Task: estimate the CAM-B3LYP result for CaAlB3O7 (space group Cmme).
Answer: calculated largest Eg near the Fermi energy 10.47 eV and calculated energy gap between occupied and unoccupied states 10.47 eV

Task: estimate the B1WC result for a neutral H interstitial in Zn6S5Se (space group Cm) (36-atom cell).
Answer: calculated largest Eg near the Fermi energy 1.318 eV, calculated energy gap between occupied and unoccupied states 0.994 eV, total magnetization of the cell 1 Bohr magnetons and maximum atom-resolved spin moment 0.229 Bohr magnetons

Q: What does vdW-DF-cx give for monoclinic In2N4ScY (space group C2/m, no. 12)?
A: The calculated largest Eg near the Fermi energy is 1.044 eV and the calculated energy gap between occupied and unoccupied states is 1.044 eV.

Task: estimate the HSE06 result for a neutral Va_Te center (site 2 of 2) in monoclinic ordered CdSe0.5Te0.5 (space group Cm, no. 8) (cell size N_atoms = 32).
Answer: calculated largest Eg near the Fermi energy 1.387 eV and calculated energy gap between occupied and unoccupied states 1.387 eV